Calculated properties

triclinic Hg3Bi4Sb2 in P-1
functional: HSE06
computed band gap: 0.00 eV

orthorhombic Mo3MnB4 in Pmm2
functional: r2SCAN
log moment slope with log volume: 1.68
hydrostatic bulk modulus: 289 GPa

hexagonal ScRh3B4 in P63/m
functional: r2SCAN
mean Bader charge (Sc): 1.67 e
mean Bader charge (Rh): -0.38 e
mean Bader charge (B): -0.13 e

monoclinic Y2WCrSi2C in Cm
functional: r2SCAN
field gradient Vzz (W): -23.9 ×10²¹ V/m²
field gradient's asymmetry (W): 0.55
field gradient Vzz (Cr): -4.19 ×10²¹ V/m²
field gradient's asymmetry (Cr): 0.42
quadrupole coupling size (Cr): 15.2 MHz
highest NQR line (Cr): 7.83 MHz

tetragonal Mg3P2 in P42/nmc
functional: r2SCAN
nearest neighbours (Mg–P): 2.48 Å

tetragonal Ca2RhAg in P4/mmm
functional: r2SCAN
colour CIELAB (L*): 85
colour CIELAB (a*): 2
colour CIELAB (b*): 4
colour CIELAB (C*): 4

orthorhombic KCePuS4 in Imma
functional: r2SCAN+rVV10
volume: 30.3 Å³/atom

monoclinic LaAgMgTe3 in P21/m
functional: r2SCAN+rVV10
electron mass (along a): 0.20 m_e
electron mass (along b): 0.44 m_e
electron mass (normal to the ab plane): 2.2 m_e